Computed values

Compound & Symmetry & Method & Result \\
\hline
HgGa2Se2 & R-3m & r²SCAN+D4 & calculated least direct gap 1.57 eV \\
wurtzite-stannite Ag2HgSnSe4 & - & PBEsol & bulk modulus 51 GPa \\
LiScZn17 & R3m & r²SCAN+rVV10 & net moment 0.00 μB/atom \\
Co8MnRh15S32 & R-3m & r2SCAN & energy of formation -0.62 eV/atom \\